Simulation summary

Q: What does PBEsol give for the band of the antisymmetric Si-H stretch of SiH3 bonded to Si (one mode per cell) at the reacting site before the step SiH3* → SiH* + H2(g) (at two bonded surface atoms (Si-SiH3 and Si-H)) on otherwise H-covered Si(110) (1.3 nm² cell) (remark: not checked against measurements)?
A: The IR band intensity per simulation cell (electric field along the surface normal) is 0.0 km/mol.